Calculated properties

monoclinic Pb₃Zn₂SeTe₄ (space group C2/m), +0.8% axial strain in the [100] direction | DFT-PBE | calculated lowest direct band-gap energy E_dir: 0.368 eV
MoSe2, sheet | DFT-PBEsol | calculated lowest direct band-gap energy E_dir: 1.565 eV